{"formula": "C2H3CuN4S", "sg": "P21/c", "xc": "r2SCAN+rVV10", "average net Bader charge per Cu atom [e]": 0.73, "average net Bader charge per C atom [e]": 0.39, "average net Bader charge per N atom [e]": -0.47, "average net Bader charge per H atom [e]": 0.08, "average net Bader charge per S atom [e]": 0.13}
{"formula": "SnGa4Ag3Ca2", "sg": "P-4m2", "xc": "DFT-r2SCAN", "average net Bader charge per Ca atom [e]": 1.43, "average net Bader charge per Ag atom [e]": -0.70, "average net Bader charge per Ga atom [e]": -0.15, "average net Bader charge per Sn atom [e]": -0.17}
{"formula": "Au2Ca3Sb2", "sg": "C2/m", "xc": "r2SCAN+rVV10", "average net Bader charge per Ca atom [e]": 1.41, "average net Bader charge per Au atom [e]": -0.92, "average net Bader charge per Sb atom [e]": -1.20}
{"formula": "YKP2Se6", "sg": "P2_12_12_1", "xc": "r2SCAN+rVV10", "average net Bader charge per K atom [e]": 0.85, "average net Bader charge per Y atom [e]": 1.96, "average net Bader charge per P atom [e]": 0.41, "average net Bader charge per Se atom [e]": -0.60}
{"formula": "GeTe", "sg": "Pmmn", "xc": "r2SCAN+rVV10", "average net Bader charge per Ge atom [e]": 0.42, "average net Bader charge per Te atom [e]": -0.42}
{"formula": "FeTi3V2P6O24", "sg": "R3", "xc": "r2SCAN+U", "average net Bader charge per Fe atom [e]": 1.60, "average net Bader charge per Ti atom [e]": 2.47, "average net Bader charge per V atom [e]": 1.66, "average net Bader charge per P atom [e]": 3.90, "average net Bader charge per O atom [e]": -1.49}
{"formula": "MnFe2Sb2(PO4)6", "sg": "R-3", "xc": "r2SCAN+U", "average net Bader charge per Mn atom [e]": 1.64, "average net Bader charge per Fe atom [e]": 2.09, "average net Bader charge per Sb atom [e]": 3.29, "average net Bader charge per P atom [e]": 3.90, "average net Bader charge per O atom [e]": -1.49}
{"formula": "Au7MgBa2", "sg": "P-4m2", "xc": "DFT-r2SCAN", "average net Bader charge per Ba atom [e]": 1.38, "average net Bader charge per Mg atom [e]": 1.53, "average net Bader charge per Au atom [e]": -0.61}
{"formula": "Cr2Se9", "sg": "C2/c", "xc": "r2SCAN+rVV10", "average net Bader charge per Cr atom [e]": 1.19, "average net Bader charge per Se atom [e]": -0.26}
{"formula": "Rh2Ni3Co", "sg": "C2/m", "xc": "DFT-r2SCAN", "average net Bader charge per Co atom [e]": 0.31, "average net Bader charge per Ni atom [e]": 0.09, "average net Bader charge per Rh atom [e]": -0.29}
{"formula": "ThK2TeO6", "sg": "Fm-3m", "xc": "DFT-r2SCAN", "average net Bader charge per K atom [e]": 0.85, "average net Bader charge per Th atom [e]": 2.78, "average net Bader charge per Te atom [e]": 3.46, "average net Bader charge per O atom [e]": -1.32}
{"formula": "C6H10EuN3O11P2", "sg": "C2/c", "xc": "r2SCAN+rVV10", "average net Bader charge per Eu atom [e]": 2.28, "average net Bader charge per C atom [e]": 0.52, "average net Bader charge per P atom [e]": 3.67, "average net Bader charge per O atom [e]": -1.21, "average net Bader charge per N atom [e]": -0.57, "average net Bader charge per H atom [e]": 0.22}
{"formula": "PtNb5", "sg": "Cmmm", "xc": "DFT-r2SCAN", "average net Bader charge per Nb atom [e]": 0.37, "average net Bader charge per Pt atom [e]": -1.85}
{"formula": "Au4Sr5Ge", "sg": "P4/mmm", "xc": "DFT-r2SCAN", "average net Bader charge per Sr atom [e]": 1.35, "average net Bader charge per Au atom [e]": -1.32, "average net Bader charge per Ge atom [e]": -1.46}
{"formula": "Sc2Se3", "sg": "P-31c", "xc": "DFT-r2SCAN", "average net Bader charge per Sc atom [e]": 1.81, "average net Bader charge per Se atom [e]": -1.21}
{"formula": "PdMoNbTi", "sg": "P4mm", "xc": "DFT-r2SCAN", "average net Bader charge per Ti atom [e]": 1.27, "average net Bader charge per Nb atom [e]": 0.78, "average net Bader charge per Mo atom [e]": -0.79, "average net Bader charge per Pd atom [e]": -1.26}
{"formula": "TiNbFe2", "sg": "P4/mmm", "xc": "DFT-r2SCAN", "average net Bader charge per Ti atom [e]": 1.23, "average net Bader charge per Nb atom [e]": 0.78, "average net Bader charge per Fe atom [e]": -1.00}
{"formula": "Al2ZnCo3", "sg": "P4/mmm", "xc": "DFT-r2SCAN", "average net Bader charge per Co atom [e]": -1.40, "average net Bader charge per Zn atom [e]": 0.15, "average net Bader charge per Al atom [e]": 2.03}
{"formula": "Rb2TeI4", "sg": "I4/mmm", "xc": "r2SCAN+rVV10", "average net Bader charge per Rb atom [e]": 0.83, "average net Bader charge per Te atom [e]": 0.38, "average net Bader charge per I atom [e]": -0.51}
{"formula": "BiAuPd", "sg": "I4mm", "xc": "DFT-r2SCAN", "average net Bader charge per Pd atom [e]": -0.21, "average net Bader charge per Au atom [e]": -0.42, "average net Bader charge per Bi atom [e]": 0.63}
{"formula": "gamma-AlH3", "xc": "DFT-r2SCAN", "average net Bader charge per Al atom [e]": 2.37, "average net Bader charge per H atom [e]": -0.79}
{"formula": "CrGa2NiO6", "sg": "C2/c", "xc": "r2SCAN+U", "average net Bader charge per Ni atom [e]": 1.37, "average net Bader charge per Ga atom [e]": 1.94, "average net Bader charge per Cr atom [e]": 2.10, "average net Bader charge per O atom [e]": -1.22}
{"formula": "Al2Ir2Mn2TiHf", "sg": "P-4m2", "xc": "DFT-r2SCAN", "average net Bader charge per Hf atom [e]": 1.52, "average net Bader charge per Ti atom [e]": 1.38, "average net Bader charge per Mn atom [e]": 0.11, "average net Bader charge per Ir atom [e]": -3.07, "average net Bader charge per Al atom [e]": 1.51}
{"formula": "Sn5Ag6", "sg": "C2/c", "xc": "DFT-r2SCAN", "average net Bader charge per Ag atom [e]": -0.23, "average net Bader charge per Sn atom [e]": 0.28}